Task: estimate the PBEsol + Landauer transport result for the Ag-containing Σ7 (0001) CSL twist boundary in hcp Ru (replacing Ru, 0.75 solute atoms per nm²) (remark: the same calculation in r2SCAN missed its lab check on pure metals' clean boundaries; may not be converged).
Answer: segregation-induced change in GB specific resistance 0.006 fΩ m², RA product 0.631 fΩ m², electron reflection coefficient R (mean) 51.4 % and Landauer conductance per unit cross-sectional area 0.8148 ×10¹⁵ S/m²

Task: estimate the LAK + Landauer transport result for the bcc W Σ5 (310)[001] symmetrical tilt grain boundary containing Ag (replacing W, 6.3 solute atoms per nm²) (remark: the same calculation in r2SCAN missed its lab check on pure metals' clean boundaries; the solute changed the boundary's structure; may not be converged).
Answer: segregation-induced change in GB specific resistance 1.16 fΩ m², RA product 2.45 fΩ m², electron reflection coefficient R (mean) 65.2 % and Landauer conductance per unit cross-sectional area 0.2663 ×10¹⁵ S/m²

Q: What does r²SCAN + Landauer transport give for Ti at the Σ7 (111) twist grain boundary of fcc Cu (replacing Cu, 0.86 solute atoms per nm²) (remark: this method missed its lab check on pure metals' clean boundaries; the solute changed the boundary's structure; may not be converged)?
A: The segregation-induced change in GB specific resistance is 0.079 fΩ m², the RA product is 0.183 fΩ m², the electron reflection coefficient R (mean) is 17.0 % and the Landauer conductance per unit cross-sectional area is 0.9275 ×10¹⁵ S/m².

Task: estimate the r²SCAN + Landauer transport result for tungsten at the Σ3 (111) coherent twin boundary with a [1-10] tilt axis in fcc iridium (replacing Ir, 1.3 solute atoms per nm²) (remark: this method missed its lab check on pure metals' clean boundaries; may not be converged).
Answer: segregation-induced change in GB specific resistance 0.0731 fΩ m², RA product 0.171 fΩ m², electron reflection coefficient R (mean) 24.4 % and Landauer conductance per unit cross-sectional area 1.430 ×10¹⁵ S/m²

Task: estimate the PBEsol + Landauer transport result for W_Ru substitution at the Σ3 (111)[1-10] STGB in CsCl-type RuAl (3.24 solute atoms/nm²) (remark: the same calculation in r2SCAN missed its lab check on pure metals' clean boundaries; may not be converged).
Answer: segregation-induced change in GB specific resistance 0.57 fΩ m², RA product 2.07 fΩ m², electron reflection coefficient R (mean) 74.2 % and Landauer conductance per unit cross-sectional area 0.3579 ×10¹⁵ S/m²